Computed values

LAK on r2SCAN geometries gives an O atom (bonded to 1 In and 2 Ga at 1.83 to 2.14 Å) in low-density a-InGaZnO4 (ρ = 5.24 g/cm³) (pristine structure from quench run 4) (remark: such values missed their lab check; a learned potential made the glass) a ¹⁷O QCC (C_Q) of 3.51 MHz.